Simulation summary

HSE predicts that Pt on Si's site near the interface of pseudomorphic Si0.75Ge0.25 on Si(001) (2.1 Å into the Si0.75Ge0.25 from interface 1, at a site bonded to 4 Si) (remark: one site in one model) has a transition level above valence band of Si0.75Ge0.25 (0/-1) of 0.65 eV, a transition level below conduction band of Si0.75Ge0.25 (0/-1) of 0.26 eV, a transition level above valence band of Si (0/-1) of 0.92 eV and a transition level below conduction band of Si (0/-1) of 0.21 eV. r²SCAN gives Au on Si's site with added H near the interface of SiO2 on Si0.75Ge0.25(001) strained to Si (3.6 Å into the Si0.75Ge0.25 from interface 1) (remark: one site in one model; one charge is only metastable; not checked against measurements) a transition level above valence band of Si0.75Ge0.25 (+1/0) of -0.26 eV and a transition level above valence band of Si0.75Ge0.25 (-1/-2) of 0.68 eV. HISS predicts that S on Si's site with added H near the interface of HfO2/SiO2 on Si0.75Ge0.25(001) strained to Si (2.5 Å into the Si0.75Ge0.25 from interface 1, the upper (001) face of Si0.75Ge0.25 against SiO2) (remark: one site in one model; the same calculation in HSE06 missed its lab check) has a transition level above valence band of Si0.75Ge0.25 (+1/0) of 0.91 eV.